Simulation summary

[DFT (r2SCAN)] amorphous InGaZnO_x (In/Ga/Zn molar ratio 1/3/6), Zn atom (neighbours O at 1.88, 1.93 and 2.04 Å; H at 1.74 Å; nearest metal Zn at 2.96 Å; 1.74 Å from the defect) at interstitial H (charge 0; as H on metal; nearest metals Zn at 1.7 Å, Zn at 1.7 Å, Ga at 2.8 Å, Zn at 2.8 Å and Zn at 3.1 Å) (remark: a learned potential made the glass; the structure isn't a minimum in HSE06; the isotropic part lacks core polarization; this form is never the stable one in HSE06): isotropic part of the ⁶⁷Zn hyperfine interaction = -60.3 MHz, ⁶⁷Zn hyperfine tensor eigenvalue closest to zero = -49.6 MHz, principal value of A(⁶⁷Zn) with the second-largest magnitude = -53.6 MHz, principal value of A(⁶⁷Zn) with the largest magnitude = -77.8 MHz
[DFT (r2SCAN)] InGaZnO4 in the amorphous phase, Zn atom (neighbours O at 1.87, 1.99, 1.99 and 2.07 Å; nearest metal Ga at 2.93 Å; 2.57 Å from the defect) at interstitial H (charge 0; as H on metal; nearest metals Zn at 2.0 Å, Ga at 2.5 Å, Zn at 2.6 Å, Ga at 2.8 Å and Ga at 3.2 Å) (remark: a learned potential made the glass; the structure isn't a minimum in HSE06; the isotropic part lacks core polarization; this form is never the stable one in HSE06): isotropic part of the ⁶⁷Zn hyperfine interaction = -10.8 MHz, ⁶⁷Zn hyperfine tensor eigenvalue closest to zero = -10.4 MHz, principal value of A(⁶⁷Zn) with the second-largest magnitude = -10.7 MHz, principal value of A(⁶⁷Zn) with the largest magnitude = -11.3 MHz
[HSE06 on r2SCAN geometries] amorphous GaZnO_x (Ga/Zn = 1/1), metal with the most spin at an O vacancy (charge +1) (remark: not checked against measurements; a learned potential made the glass; the isotropic part lacks core polarization; such forms are almost never the stable ones; some sites may ionize in a larger cell): isotropic ⁶⁷Zn hyperfine coupling (mean over 9 sites where that is Zn) = 364 MHz, isotropic ⁶⁷Zn hyperfine coupling (lowest of 9 sites where that is Zn) = 140 MHz, isotropic ⁶⁷Zn hyperfine coupling (highest of 9 sites where that is Zn) = 637 MHz, scatter (1σ) of the isotropic ⁶⁷Zn hyperfine coupling (over 9 sites where that is Zn) = 135 MHz
[HSE06 on r2SCAN geometries] amorphous InZnO_x (In/Zn = 1/3), Zn atom (neighbours O at 1.94, 1.94 and 1.98 Å; nearest metal Zn at 2.93 Å; 1.85 Å from the defect) with the most spin in its sphere at an O vacancy (charge +1; the missing O was bonded to 1 In and 3 Zn; nearest metals Zn at 1.9 Å, Zn at 2.0 Å, Zn at 2.4 Å, In at 2.6 Å and Zn at 3.1 Å) (remark: not checked against measurements; a learned potential made the glass; it may ionize in a larger cell; the isotropic part lacks core polarization; this form is never the stable one in HSE06): isotropic part of the ⁶⁷Zn hyperfine interaction = 172 MHz, ⁶⁷Zn hyperfine tensor eigenvalue closest to zero = 164 MHz, principal value of A(⁶⁷Zn) with the second-largest magnitude = 166 MHz, principal value of A(⁶⁷Zn) with the largest magnitude = 184 MHz
[DFT (r2SCAN)] amorphous In-Ga-Zn oxide (In:Ga:Zn = 1:1:2), Zn atom (neighbours O at 1.86, 1.88 and 2.00 Å; nearest metal Zn at 3.00 Å; 1.99 Å from the defect) at an O vacancy (charge +1; the missing O was bonded to 2 In and 2 Zn; nearest metals Zn at 2.0 Å, In at 2.1 Å, In at 2.3 Å, Zn at 2.5 Å and In at 3.2 Å) (remark: not checked against measurements; a learned potential made the glass; the isotropic part lacks core polarization; this form is never the stable one in HSE06): isotropic part of the ⁶⁷Zn hyperfine interaction = 38.6 MHz, ⁶⁷Zn hyperfine tensor eigenvalue closest to zero = 32.5 MHz, principal value of A(⁶⁷Zn) with the second-largest magnitude = 35.8 MHz, principal value of A(⁶⁷Zn) with the largest magnitude = 47.4 MHz
[LAK on r2SCAN geometries] amorphous GaZnO_x (Ga/Zn = 1/5), Zn atom (neighbours O at 1.92, 1.98, 2.03 and 2.05 Å; nearest metal Zn at 2.85 Å; 4.3 Å from the defect) at an O vacancy (charge +1; the missing O was bonded to 2 Ga and 1 Zn; nearest metals Ga at 1.6 Å, Zn at 2.0 Å, Ga at 2.9 Å, Zn at 3.0 Å and Ga at 3.4 Å) (remark: not checked against measurements; a learned potential made the glass; the isotropic part lacks core polarization; this form is never the stable one in HSE06): isotropic part of the ⁶⁷Zn hyperfine interaction = 8.8 MHz, ⁶⁷Zn hyperfine tensor eigenvalue closest to zero = 8.2 MHz, principal value of A(⁶⁷Zn) with the second-largest magnitude = 8.3 MHz, principal value of A(⁶⁷Zn) with the largest magnitude = 9.9 MHz
[LAK on r2SCAN geometries] amorphous InGaZnO_x (In/Ga/Zn molar ratio 1/1/4), Zn atom (neighbours O at 1.90, 1.96 and 1.96 Å; H at 1.71 Å; nearest metal Zn at 2.69 Å; 1.71 Å from the defect) at interstitial H (charge 0; as H on metal; nearest metals Zn at 1.7 Å, In at 2.0 Å, Zn at 2.7 Å, In at 2.8 Å and Zn at 3.2 Å) (remark: a learned potential made the glass; the structure isn't a minimum in HSE06; the isotropic part lacks core polarization; this form is never the stable one in HSE06): isotropic part of the ⁶⁷Zn hyperfine interaction = -42.7 MHz, ⁶⁷Zn hyperfine tensor eigenvalue closest to zero = -35.2 MHz, principal value of A(⁶⁷Zn) with the second-largest magnitude = -37.4 MHz, principal value of A(⁶⁷Zn) with the largest magnitude = -55.5 MHz
[DFT (r2SCAN)] amorphous Ga-Zn oxide (Ga:Zn = 1:2), Zn atom (neighbours O at 1.94, 1.95, 1.97 and 1.99 Å; nearest metal Ga at 2.83 Å; 2.58 Å from the defect) at interstitial H (charge 0; as H on metal; nearest metals Zn at 1.8 Å, Zn at 1.8 Å, Zn at 2.0 Å, Zn at 2.6 Å and Ga at 2.8 Å) (remark: a learned potential made the glass; the structure isn't a minimum in HSE06; the isotropic part lacks core polarization; this form is never the stable one in HSE06): isotropic part of the ⁶⁷Zn hyperfine interaction = -7.6 MHz, ⁶⁷Zn hyperfine tensor eigenvalue closest to zero = -7.2 MHz, principal value of A(⁶⁷Zn) with the second-largest magnitude = -7.5 MHz, principal value of A(⁶⁷Zn) with the largest magnitude = -8.1 MHz
[HSE06 on r2SCAN geometries] amorphous In-Ga-Zn oxide (In:Ga:Zn = 2:1:2), Zn atom (neighbours O at 1.92, 1.94, 2.01 and 2.04 Å; H at 1.75 Å; nearest metal Ga at 2.91 Å; 1.75 Å from the defect) at interstitial H (charge 0; as H on metal; nearest metals Zn at 1.7 Å, Zn at 1.8 Å, In at 2.9 Å, In at 3.3 Å and In at 3.5 Å) (remark: a learned potential made the glass; the structure isn't a minimum in HSE06; the isotropic part lacks core polarization; this form is never the stable one in HSE06): isotropic part of the ⁶⁷Zn hyperfine interaction = -58.2 MHz, ⁶⁷Zn hyperfine tensor eigenvalue closest to zero = -40.6 MHz, principal value of A(⁶⁷Zn) with the second-largest magnitude = -56.8 MHz, principal value of A(⁶⁷Zn) with the largest magnitude = -77.1 MHz
[DFT (r2SCAN)] amorphous InGaZnO_x (In/Ga/Zn molar ratio 2/1/3), Zn atom (neighbours O at 1.89, 1.94 and 1.96 Å; nearest metal In at 2.97 Å; 1.82 Å from the defect) at an O vacancy (charge +1; the missing O was bonded to 2 In and 2 Zn; nearest metals In at 1.8 Å, Zn at 1.8 Å, Zn at 2.4 Å, In at 2.4 Å and Zn at 3.7 Å) (remark: not checked against measurements; a learned potential made the glass; it may ionize in a larger cell; the isotropic part lacks core polarization; this form is never the stable one in HSE06): isotropic part of the ⁶⁷Zn hyperfine interaction = 70.3 MHz, ⁶⁷Zn hyperfine tensor eigenvalue closest to zero = 61.6 MHz, principal value of A(⁶⁷Zn) with the second-largest magnitude = 63.6 MHz, principal value of A(⁶⁷Zn) with the largest magnitude = 85.9 MHz
[LAK on r2SCAN geometries] amorphous InGaZnO_x (In/Ga/Zn molar ratio 1/2/1), Zn atom (neighbours O at 1.94, 1.97, 2.01 and 2.05 Å; nearest metal In at 2.96 Å; 4.77 Å from the defect) at an O vacancy (charge +1; the missing O was bonded to 1 In, 1 Ga and 1 Zn; nearest metals Ga at 2.0 Å, Zn at 2.0 Å, In at 2.9 Å, Ga at 3.1 Å and Ga at 3.2 Å) (remark: not checked against measurements; a learned potential made the glass; the isotropic part lacks core polarization; this form is never the stable one in HSE06): isotropic part of the ⁶⁷Zn hyperfine interaction = 11.9 MHz, ⁶⁷Zn hyperfine tensor eigenvalue closest to zero = 11.1 MHz, principal value of A(⁶⁷Zn) with the second-largest magnitude = 11.5 MHz, principal value of A(⁶⁷Zn) with the largest magnitude = 13.2 MHz
[HSE06 on r2SCAN geometries] amorphous InGaZnO_x (In/Ga/Zn molar ratio 1/3/2), Zn atom (neighbours O at 1.96, 2.04, 2.13, 2.19 and 2.29 Å; nearest metal Zn at 2.77 Å; 4.29 Å from the defect) at interstitial H (charge 0; as H on metal; nearest metals Zn at 1.7 Å, Ga at 2.8 Å, Ga at 2.8 Å, Zn at 3.0 Å and Zn at 3.1 Å) (remark: a learned potential made the glass; the structure isn't a minimum in HSE06; the isotropic part lacks core polarization; this form is never the stable one in HSE06): isotropic part of the ⁶⁷Zn hyperfine interaction = -1.3 MHz, ⁶⁷Zn hyperfine tensor eigenvalue closest to zero = 0.5 MHz, principal value of A(⁶⁷Zn) with the second-largest magnitude = -1.9 MHz, principal value of A(⁶⁷Zn) with the largest magnitude = -2.4 MHz